Calculated properties

| Formula | Case | Theory | Remark | Stable charge with the Fermi level at the VBM of 4H-SiC [e] | Stable charge with the Fermi level at the CBM of 4H-SiC [e] |
|---|---|---|---|---|---|
| Si on C's site near the interface of nitrided SiO2 on the polar faces of 4H-SiC | 3.1 Å into the 4H-SiC from interface 2, the C face, (000-1), of 4H-SiC against nitrided SiO2, at a site bonded to 4 Si | HISS | one site in one model; shallow levels aren't counted; includes a wider rearrangement of the stack | 4 | -2 |